[PBEsol on r2SCAN geometries] extra Rh atom in ordinary-density amorphous SiO₂ built by bond switching, mean over cells' lowest sites (remark: not checked against measurements; the glass is a bond-switching model; inside a band): (2+/3+) thermodynamic transition level above the valence band edge = -1.41 eV
[DD-r2SCAN] cubic In₂O₃, As-on-O substitution (As_{O}), net spin 0 μB at charge +3 and 1 μB at charge +2, in a metastable form at charge +3 (remark: it has rearranged away from the named sites; one charge is never the lowest (negative U)): (2+/3+) thermodynamic transition level above the valence band edge = 2.52 eV, (2+/3+) thermodynamic transition level below the conduction band edge = 1.00 eV
[DFT (r2SCAN)] 4H-SiC (P6₃mc, hexagonal), defect pair of a Mg-on-Si substitution and a Mg-on-Si substitution (Mg_{Si}–Mg_{Si}), on the hexagonal site of Si and the quasi-cubic site of Si, net spin 3 μB at charge -1 and 2 μB at charge -2, in a metastable form at charge -2 (remark: the spin is unsure; the pair isn't bound at some charges; this method missed its lab check): (2-/-) thermodynamic transition level above the valence band edge = 0.81 eV, (2-/-) thermodynamic transition level below the conduction band edge = 1.80 eV
[G0W0 from r2SCAN + r2SCAN+rVV10 relaxation energies] Al₄Sb₃As (P4̄3m, cubic), O interstitial (Oᵢ), an ordered alloy (remark: a lower state may be missing; spin-orbit coupling matters here, and is left out; not converged with the cell's size; not checked against measurements): (0/+) thermodynamic transition level above the valence band edge = 0.10 eV
[G0W0 from r2SCAN + r2SCAN relaxation energies] C-type Sc₂O₃, Bi-on-Sc substitution (Bi_{Sc}), on the 8a site with 6 O neighbours at a mean 2.12 Å (remark: spin-orbit coupling matters here, and is left out; the host's gap may be too narrow; not converged with the cell's size; not checked against measurements): (0/2+) thermodynamic transition level above the valence band edge = 2.04 eV, (2-/0) thermodynamic transition level above the valence band edge = 5.28 eV
[hybrid DFT (HSE06)] Mg₃CdTe₄ (P4̄3m, cubic), P interstitial (Pᵢ), an ordered alloy (remark: a lower state may be missing; spin-orbit coupling matters here, and is left out; a charge may not be stable; the host's gap may be too narrow; this method missed its lab check): (0/+) thermodynamic transition level above the valence band edge = 1.28 eV, donor ionization energy (0/+) = 1.47 eV, acceptor ionization energy (-/0) = 1.30 eV, (-/0) thermodynamic transition level below the conduction band edge = 1.45 eV
[r2SCAN with HSE06 band edges] ScAl₇N₈ (Cm, monoclinic), Nb-on-Al substitution (Nb_{Al}), an ordered alloy, on the 2a site with 4 N neighbours at a mean 1.91 Å (remark: less sure for a partly filled d or f shell; the host's gap may be too narrow): (+/2+) thermodynamic transition level above the valence band edge = 2.95 eV, (+/2+) thermodynamic transition level below the conduction band edge = 2.39 eV, (0/+) thermodynamic transition level above the valence band edge = 3.54 eV, donor ionization energy (0/+) = 1.80 eV, acceptor ionization energy (-/0) = 4.80 eV, (-/0) thermodynamic transition level below the conduction band edge = 0.54 eV
[DD-PBE0 on r2SCAN geometries] additional chromium atom in the amorphous Si₃N₄ matrix, mean over cells' lowest sites (remark: not checked against measurements; a learned potential made the glass; the guest binds to a flaw of the glass in some cells): (2+/3+) thermodynamic transition level above the valence band edge = 1.08 eV, (0/2+) thermodynamic transition level above the valence band edge = 2.39 eV
[DFT (r2SCAN)] wurtzite GaN (P6₃mc, hexagonal), defect pair of the N vacancy and a S-on-N substitution (V_{N}–S_{N}), net spin 1 μB at charge +1 and 0 μB at charge 0 (remark: this method missed its lab check): (0/+) thermodynamic transition level above the valence band edge = 1.95 eV, donor ionization energy (0/+) = 0.42 eV
[r2SCAN+rVV10 with HSE06 band edges] 2H-MoSe₂, Fe interstitial (Feᵢ) (remark: a lower state may be missing; less sure for a partly filled d or f shell): (0/+) thermodynamic transition level above the valence band edge = 0.94 eV, donor ionization energy (0/+) = 0.46 eV, acceptor ionization energy (-/0) = 1.21 eV, (-/0) thermodynamic transition level below the conduction band edge = 0.19 eV
[DD-r2SCAN] baddeleyite-type HfO₂, Rh interstitial (Rhᵢ), in its lowest form at each charge (remark: not checked against measurements): (-/+) thermodynamic transition level above the valence band edge = 4.78 eV, rate of change with pressure of E_T − E_V for the (+1/-1) level = -1 meV/GPa, pressure dependence of the (+1/-1) level depth below E_C, d(E_C − E_T)/dP = 8 meV/GPa
[HSE06 on r2SCAN geometries] additional iron atom in the amorphous HfO₂ matrix, mean over cells' lowest sites (remark: not checked against measurements; a learned potential made the glass; charge or spin leaves the guest in some cells; this method may prefer other sites): (0/+) thermodynamic transition level above the valence band edge = 4.42 eV, acceptor ionization energy (-/0) = 4.80 eV
[DFT (r2SCAN)] nitrogen substituting for oxygen in amorphous indium zinc oxide with In:Zn = 2:1, at an O site originally bonded to Zn at 1.94 Å, Zn at 2.03 Å, In at 2.19 Å, In at 2.20 Å (remark: a learned potential made the glass; not checked against measurements, and a related check on crystals missed; one site in one model; in a larger cell the conduction band may take its electrons): (-/+) thermodynamic transition level above the valence band edge = 0.64 eV
[DFT (r2SCAN)] diamond (C), divacancy (V_{C}–V_{C}), net spin 1 μB at charge +1 and 2 μB at charge 0 (remark: the spin is unsure; this method missed its lab check): (0/+) thermodynamic transition level above the valence band edge = 0.64 eV, donor ionization energy (0/+) = 3.71 eV
[DD-r2SCAN] beta-Si₃N₄, defect pair of a H interstitial and a Si antisite on the N site (Hᵢ–Si_{N}), on the N site with 3 Si neighbours at a mean 1.74 Å, net spin 0 μB at charge +2 and 1 μB at charge +1, in a metastable form at charge +2 (remark: one charge is never the lowest (negative U); the pair isn't bound at some charges): (+/2+) thermodynamic transition level above the valence band edge = 1.91 eV, (+/2+) thermodynamic transition level below the conduction band edge = 5.04 eV
[hybrid DFT (HSE06)] Cu₂O (Pn3̄m, cubic), Pd interstitial (Pdᵢ) (remark: a lower state may be missing; spin-orbit coupling matters here, and is left out; less sure for a partly filled d or f shell; this method missed its lab check): (0/+) thermodynamic transition level above the valence band edge = 0.44 eV, donor ionization energy (0/+) = 1.59 eV, acceptor ionization energy (-/0) = 1.69 eV, (-/0) thermodynamic transition level below the conduction band edge = 0.34 eV